Computed values

HSE gives the (10-10) hexagonal SnPdZr surface in P6_3/mmc, No. 194 (12.1 Å thin film) (remark: doubtful: it includes the strain energy of another functional's geometry) a surface energy γ of 1.57 J/m2. HSE gives Ni3AuInBi in P3m1 a mean density of states in a window of roughly ±0.2 eV centred on EF of 0.312 states/eV per atom. r²SCAN gives the (001) orthorhombic TiV2O5 surface in Cmcm, No. 63 (14.6 Å thin film) an electron affinity χ of 3.59 eV. HSE gives the (010) orthorhombic WSi2C3 surface in Imm2, No. 44 (19.1 Å thin film) (remark: doubtful: it includes the strain energy of another functional's geometry) a surface energy γ of 1.31 J/m2. GGA-PBEsol gives monoclinic Cu4Y3Si2 in C2/m, No. 12 a mean density of states in a window of roughly ±0.4 eV centred on EF of 0.504 states/eV per atom. HSE gives the (110) tetragonal PdCo2Fe3 surface in P4/mmm, No. 123 (5.8 Å thin film) (remark: doubtful) a spin polarization P close to the Fermi level of 3.94 %. HSE predicts that tetragonal ordered In0.6Ga0.4N in I-4m2, No. 119 has a calculated largest Eg near the Fermi energy of 1.144 eV and a calculated E_LUMO − E_HOMO of 1.144 eV. optB88-vdW predicts that a neutral mercury monovacancy (next to 4 Se) in monoclinic Hg2Cd2SSe3 in Pm, No. 6 (vs. pure elements, 32 atoms/cell) (remark: doubtful: it includes the strain energy of another functional's geometry) has a ΔEf of 1.64 eV. r2SCAN+rVV10 predicts that tetragonal Al4Pd4Ca3 in I-42m, No. 121 has a mean density of states in a window of roughly ±0.4 eV centred on EF of 0.456 states/eV per atom. HSE gives a neutral germanium monovacancy (next to 3 Ge and 1 Si) in monoclinic SnGe5Si8 in Cm, No. 8 (42-atom supercell) (remark: doubtful: the moment doesn't fit the electron count, so bands are partly filled on this k-mesh) a calculated E_LUMO − E_HOMO of 0.000 eV, a total spin magnetic moment of the cell of 0.750 Bohr magnetons and a maximum atom-resolved spin moment of 0.250 Bohr magnetons. r²SCAN gives orthorhombic Rh3RuZr4 in Amm2, No. 38 a mean density of states in a window of roughly ±0.4 eV centred on EF of 0.442 states/eV per atom, a G_VRH of 63.37 GPa, a Young's modulus E in the Hill approximation of 169.9 GPa, a νH of 0.340, a polycrystalline longitudinal elastic wave velocity vl of 5.398 km s⁻¹ and a polycrystalline shear wave velocity of 2.656 km s⁻¹. GGA-PBEsol predicts that cubic BaFeO3 in Pm-3m has a mean density of states in a window of roughly ±0.4 eV centred on EF of 0.252 states/eV per atom, a spin polarization P close to the Fermi level of -23.11 % and a maximum atom-resolved spin moment of 2.778 Bohr magnetons. HSE gives the (10-11) rhombohedral Al4Cu surface in R-3m, No. 166 (12.1 Å thin film) a mean density of states in a window of roughly ±0.2 eV centred on EF of 0.302 states/eV per atom. HSE predicts that the (001) monoclinic MoWTa3 surface in C2/m, No. 12 (11.1 Å thin film) has a mean density of states in a window of roughly ±0.2 eV centred on EF of 0.655 states/eV per atom. HSE gives the (100) orthorhombic GaAu4Hf surface in Cmmm, No. 65 (9.8 Å thin film) a mean density of states in a window of roughly ±0.2 eV centred on EF of 0.332 states/eV per atom. GGA-PBEsol predicts that BaIrPtGa2 in P4/nmm has a cell volume per atom of 20.0 Å^3/atom. HSE predicts that the (11-20) rhombohedral Fe3Ti2Sb2 surface in R3m, No. 160 (10.4 Å thin film) has a calculated band gap Eg of 0.57 eV. HSE predicts that arsenic on the sulfur site (site 1 of 5) in a sheet of Mo2TiS5Se (site fraction 1/15) (remark: doubtful) has a vacuum work function of 6.16 eV. GGA-PBEsol gives monoclinic Ag4SiCO6 in Pm, No. 6 a formation energy from the elements of -1.06 eV atom⁻¹. r²SCAN predicts that tetragonal NiPdCo2 in I-4m2, No. 119 has a mean density of states in a window of roughly ±0.2 eV centred on EF of 0.785 states/eV per atom, a Fermi velocity averaged over the Fermi surface of 3.900 10⁵ m/s, a spin polarization P close to the Fermi level of -66.33 % and a maximum atom-resolved spin moment of 2.089 Bohr magnetons. r2SCAN+SOC gives the (101) tetragonal AlRu2Sc3 surface in P4/mmm, No. 123 (9.2 Å thin film) a vacuum work function of 3.57 eV. HISS predicts that the (100) tetragonal Ag5Au3 surface in I-4m2, No. 119 (6.1 Å thin film) has a vacuum work function of 4.36 eV. HSE predicts that Ta substituting for Hf in SrHfIr2Al in I-4m2 (1 in 5) has an energy of substitution of 0.56 eV. MACE-MPA-0 (machine-learned potential) predicts that monoclinic CuPtHf4 in P2/m, No. 10 has a cell volume per atom of 19.2 Å^3/atom.